compound, space group, case, theory, remark, result, expt.
Cd5Se2Te3, I-4m2, -, r²SCAN+D4, doubtful: it includes the strain energy of another functional's geometry, formation energy -0.61 eV/atom, -
In2GaN3, P6_3mc, -, HSE03, -, theoretical widest gap near the Fermi level 0.927 eV; theoretical gap between filled and empty levels 0.927 eV, -
valentinite (Sb2O3), -, "(001) face, film 8.1 angstroms in thickness", MACE-MPA-0+D3(BJ) (machine-learned potential), -, surface energy 0.86 J/m2, -
Ti4C3N, R-3m, "N_C (q = 0) defect (site 2 of 2), 32-atom cell, chemical potentials of the pure elements", PET-OMat-S (machine-learned potential), -, formation energy -2.07 eV, -
(110)-oriented B3 ZnO surface, -, film 9.7 angstroms in thickness, AM05, -, electron affinity 4.78 eV, ZnO (P63mc): electron affinity = 4.35 eV (approximate)
WMoTe4, Pmn2_1, "2D sheet, 1 ML", PBE+D3(BJ), -, work function 4.41 eV, -
(001)-oriented GeSiO4 surface, P2_1, film 21.1 angstroms in thickness, HSE06@PBE, -, ionization potential 9.51 eV, -
tetragonal SrTiO3, -, "N_O defect (6-fold site), 4.17% N-doped", DFT-LDA, -, net spin moment of the cell 1 μB; largest spin moment on one atom 0.389 μB, -